compound, case, functional, remark, result
ligand-exchange pathway from PtHF5 + AlH3 to PtH2F4 + AlH2F in the gas phase, -, ωB97X-D3(BJ), "a species has a lower, rearranged form", length of the reacting Pt–F bond in the first reactant 1.86 Å; Pt–F Mayer bond order in the first reactant (reacting bond) 0.86; Hirshfeld charge of Pt in the first reactant 0.90 e
an intermediate of the gas-phase ligand exchange PtF6 + BCl3 → PtClF5 + BCl2F, "triplet, whose only reacting bonds are the old Pt-F and the new B-F", ωB97X-D3(BJ), -, platinum–fluorine distance for the bond that the reaction cleaves 2.05 Å; Mayer bond order of the Pt–F bond broken in the reaction 0.36; boron–chlorine distance for the bond that the reaction cleaves 3.43 Å; Mayer bond order of the B–Cl bond broken in the reaction 0.04; r_Pt–Cl (bond formed during the reaction) 5.34 Å; Mayer bond order of the new Pt–Cl bond made by the reaction 0.00